| Crystal | Symmetry | Method | Remark | Calculated bandgap energy [eV] |
|---|---|---|---|---|
| tetragonal Zn3Y4Ca2 | I4/mmm | r²SCAN | - | 0.00 |
| cubic Ru2YSb | Fm-3m | HSE06 | - | 0.17 |
| orthorhombic Pd3CaO6 | Cmmm | HSE06 | - | 1.24 |
| orthorhombic SnPd5Mn2 | Pbam | r²SCAN | - | 0.00 |
| triclinic W2V2O11 | P-1 | r2SCAN+U | - | 1.65 |
| rhombohedral PdAg2O3 | R32 | r²SCAN | - | 0.54 |
| orthorhombic ErRb2Cl5 | Pnma | HSE06 | 4f levels left out | 6.25 |
| LiThAgAs2 | P3m1 | HSEsol | - | 1.19 |